{"formula": "H at an interstitial site in amorphous In-Si-Zn oxide (In:Si:Zn = 3:1:2 at. ratio)", "case": "Δμ = 0 relative to ½H₂, EF = CBM, sample 1 with 145 atoms", "xc": "HISS", "remark": "a learned potential made the glass; the activation energy is too high, to judge by measurements on In-Ga-Zn oxides", "sum of the lowest formation energy and the long-range migration barrier, charge +1 [eV]": 0.56}
{"formula": "amorphous In-Ga-Zn oxide (In:Ga:Zn = 3:2:1)", "case": "O atom (bonded to 1 In, 1 Ga and 1 Zn; 3.00 Å from the defect) at interstitial H (charge -1; as H on metal; nearest metals Ga at 1.6 Å, Zn at 1.8 Å, Ga at 2.9 Å, Ga at 3.2 Å and In at 3.4 Å)", "xc": "LAK on r2SCAN geometries", "remark": "such values missed their lab check; a learned potential made the glass; usually not the lowest form at this charge", "¹⁷O quadrupolar coupling constant C_Q [MHz]": 5.10}